glassy InGaZnO$_4$, In atom (bonded to 6 O; 2.94 Å from the defect) at an O vacancy holding two H (charge 0; as two H on metals; the missing O was bonded to 3 In and 1 Zn; nearest metals Zn at 1.9 Å, In at 2.2 Å, In at 2.2 Å, In at 2.3 Å and Zn at 3.0 Å) by LAK on r²SCAN geometries (remark: such values missed their lab check, which had only other elements; a learned potential made the glass) -> quadrupole coupling C_Q of ¹¹⁵In -285 MHz